Calculated properties

RPBE on rescaled r²SCAN geometries run on AlTi2C (P63/mmc, no. 194), interstitial H diffusion (remark: not checked against measurements) finished: Em in the (001) plane (w/o ZPE) = 0.35 eV, migration energy Em within the (001) plane including r2SCAN ZPE = 0.30 eV